Simulation summary

RuCp2 adsorbed on α-quartz SiO2(10-10) with 7.6 vicinal silanols per nm², adsorbed without dissociation, 0.76/nm² by r²SCAN+rVV10 → distortion energy of the surface on adsorption 0.19 eV, molecular deformation energy on adsorption 0.07 eV, E_int between the deformed adsorbate and surface -0.88 eV, E_ads,nl (nonlocal dispersion part of the adsorption energy) -0.40 eV